Calculated properties

According to PBEsol, the (001) facet of Ta$_{2}$NbC$_{3}$ (space group I4/mmm) (20.0 Å film) has a work function of 3.9 eV.